Formula  Theory  Remark  Result
LaAlO<sub>3</sub>(11-20) [R-3c]/YAlO<sub>3</sub>(001) [Pnma] junction  r2SCAN+rVV10 with HSE06 band edges  -  barrier height for holes going from LaAlO<sub>3</sub> to YAlO<sub>3</sub> 0.09 eV; barrier height for electrons going from YAlO<sub>3</sub> to LaAlO<sub>3</sub> -2.02 eV
InP(100) [F-43m]/RuS<sub>2</sub>(100) [Pa-3] junction  r2SCAN+rVV10 with HSE06 band edges  -  barrier height for holes going from InP to RuS<sub>2</sub> 0.72 eV; barrier height for electrons going from RuS<sub>2</sub> to InP 0.36 eV
R-3m KLuS2(10-14) on F-43m GaAs(110)  r2SCAN+rVV10 with HSE06 band edges  -  barrier height for holes going from KLuS<sub>2</sub> to GaAs -1.47 eV; barrier height for electrons going from GaAs to KLuS<sub>2</sub> 0.51 eV
P-421m BaS3(101) on F-43m AlP(111)A  r2SCAN+rVV10 with HSE06 band edges  -  barrier height for holes going from BaS<sub>3</sub> to AlP 0.65 eV; barrier height for electrons going from AlP to BaS<sub>3</sub> 0.84 eV
MgSiN<sub>2</sub>(010) [Pna2<sub>1</sub>]/PdF<sub>4</sub>(100) [Fdd2] junction  r2SCAN+rVV10 with HSE06 band edges  -  barrier height for holes going from MgSiN<sub>2</sub> to PdF<sub>4</sub> 0.75 eV; barrier height for electrons going from PdF<sub>4</sub> to MgSiN<sub>2</sub> 3.38 eV
P3m1 CuScS2(11-20) on F-43m InSb(110)  r2SCAN+rVV10 with HSE06 band edges  -  barrier height for holes going from CuScS<sub>2</sub> to InSb -0.74 eV; barrier height for electrons going from InSb to CuScS<sub>2</sub> 1.02 eV
CdSnP<sub>2</sub>(110) [I-42d]/AlGaAs<sub>2</sub>(112) [P-4m2] [zincblende (110)] junction, lattice match 3  r2SCAN+rVV10 with HSE06 band edges  not checked against measurements  barrier height for holes going from CdSnP<sub>2</sub> to AlGaAs<sub>2</sub> -0.08 eV; barrier height for electrons going from AlGaAs<sub>2</sub> to CdSnP<sub>2</sub> -0.63 eV
RbCl(110) [Fm-3m]/CuAlS<sub>2</sub>(110) [I-42d] junction  r2SCAN+rVV10 with HSE06 band edges  -  barrier height for holes going from RbCl to CuAlS<sub>2</sub> -2.10 eV; barrier height for electrons going from CuAlS<sub>2</sub> to RbCl 1.05 eV
Ge(110) [Fd-3m]/Ga<sub>2</sub>AsP(100) [P-4m2] [zincblende (110)] junction  r2SCAN+rVV10 with dielectric-dependent hybrid r2SCAN band edges  not checked against measurements  barrier height for holes going from Ge to Ga<sub>2</sub>AsP 0.85 eV; barrier height for electrons going from Ga<sub>2</sub>AsP to Ge -0.38 eV
AlGaAs<sub>2</sub>(100) [P-4m2] [zincblende (110)]/GaP(110) [F-43m] junction  hybrid DFT (HSE06)  not checked against measurements  barrier height for holes going from AlGaAs<sub>2</sub> to GaP 0.33 eV; barrier height for electrons going from GaP to AlGaAs<sub>2</sub> -0.12 eV
InGa<sub>3</sub>N<sub>4</sub>(010) [Cm] [wurtzite (11-20)]/CsAgO(100) [I4/m] junction  r2SCAN+rVV10 with HSE06 band edges  -  barrier height for holes going from InGa<sub>3</sub>N<sub>4</sub> to CsAgO -0.85 eV; barrier height for electrons going from CsAgO to InGa<sub>3</sub>N<sub>4</sub> -1.39 eV
CuGaSe<sub>2</sub>(101) [I-42d]/Ba<sub>2</sub>ZnN<sub>2</sub>(110) [I4/mmm] junction  r2SCAN+rVV10 with HSE06 band edges  -  barrier height for holes going from CuGaSe<sub>2</sub> to Ba<sub>2</sub>ZnN<sub>2</sub> 0.31 eV; barrier height for electrons going from Ba<sub>2</sub>ZnN<sub>2</sub> to CuGaSe<sub>2</sub> 0.49 eV
P-4m2 InGaP2(100) [zincblende (110)] on I-42d CuGaSe2(110)  r2SCAN+rVV10 with HSE06 band edges  not checked against measurements  barrier height for holes going from InGaP<sub>2</sub> to CuGaSe<sub>2</sub> -0.05 eV; barrier height for electrons going from CuGaSe<sub>2</sub> to InGaP<sub>2</sub> 0.37 eV
Ge(110) [Fd-3m]/AlGaAs<sub>2</sub>(100) [P-4m2] [zincblende (110)] junction, lattice match 3  r2SCAN+rVV10  this method missed its lab check  barrier height for holes going from Ge to AlGaAs<sub>2</sub> 0.87 eV; barrier height for electrons going from AlGaAs<sub>2</sub> to Ge -0.14 eV
Ga<sub>2</sub>AsP(112) [P-4m2] [zincblende (110)]/Si<sub>3</sub>Ge(112) [P-4m2] [diamond structure (110)] junction  r2SCAN+rVV10 with HSE06 band edges  not checked against measurements  barrier height for holes going from Ga<sub>2</sub>AsP to Si<sub>3</sub>Ge -0.29 eV; barrier height for electrons going from Si<sub>3</sub>Ge to Ga<sub>2</sub>AsP 0.64 eV
F-43m YNiSb(110) on P42/mnm GeO2(110)  r2SCAN+rVV10 with HSE06 band edges  -  barrier height for holes going from YNiSb to GeO<sub>2</sub> 3.55 eV; barrier height for electrons going from GeO<sub>2</sub> to YNiSb 0.20 eV
AlSb(100) [F-43m]/BaHCl(001) [P4/nmm] junction  r2SCAN+rVV10 with HSE06 band edges  -  barrier height for holes going from AlSb to BaHCl 2.46 eV; barrier height for electrons going from BaHCl to AlSb -0.42 eV
P43212 Cu2S(101) on Pm-3m SrTiO3(100)  r2SCAN+rVV10 with HSE06 band edges  -  barrier height for holes going from Cu<sub>2</sub>S to SrTiO<sub>3</sub> 1.00 eV; barrier height for electrons going from SrTiO<sub>3</sub> to Cu<sub>2</sub>S -1.02 eV
SiC(110) [F-43m]/ZnSnF<sub>6</sub>(01-12) [R-3] junction  r2SCAN+rVV10 with HSE06 band edges  -  barrier height for holes going from SiC to ZnSnF<sub>6</sub> 5.01 eV; barrier height for electrons going from ZnSnF<sub>6</sub> to SiC 0.91 eV
BaO(100) [Fm-3m]/ZrO<sub>2</sub>(110) [Fm-3m] junction  r2SCAN+rVV10 with HSE06 band edges  -  barrier height for holes going from BaO to ZrO<sub>2</sub> 0.45 eV; barrier height for electrons going from ZrO<sub>2</sub> to BaO -1.32 eV
Pnma YAlO3(001) on Pnma GeSe(001)  r2SCAN+rVV10 with HSE06 band edges  -  barrier height for holes going from YAlO<sub>3</sub> to GeSe -2.79 eV; barrier height for electrons going from GeSe to YAlO<sub>3</sub> 3.24 eV
InGaAs<sub>2</sub>(112) [P-4m2] [zincblende (110)]/Tm<sub>2</sub>O<sub>3</sub>(110) [Ia-3] junction  r2SCAN+rVV10 with HSE06 band edges  4f levels left out  barrier height for holes going from InGaAs<sub>2</sub> to Tm<sub>2</sub>O<sub>3</sub> 2.68 eV; barrier height for electrons going from Tm<sub>2</sub>O<sub>3</sub> to InGaAs<sub>2</sub> -2.41 eV
Si<sub>3</sub>N<sub>4</sub>(10-10) [P31c]/LaAlO<sub>3</sub>(110) [Pm-3m] junction  r2SCAN+rVV10 with HSE06 band edges  -  barrier height for holes going from Si<sub>3</sub>N<sub>4</sub> to LaAlO<sub>3</sub> 2.41 eV; barrier height for electrons going from LaAlO<sub>3</sub> to Si<sub>3</sub>N<sub>4</sub> 3.68 eV
P31c Si3N4(10-10) on Ia-3 Gd2O3(110)  r2SCAN+rVV10 with HSE06 band edges  4f levels left out  barrier height for holes going from Si<sub>3</sub>N<sub>4</sub> to Gd<sub>2</sub>O<sub>3</sub> 1.69 eV; barrier height for electrons going from Gd<sub>2</sub>O<sub>3</sub> to Si<sub>3</sub>N<sub>4</sub> 2.44 eV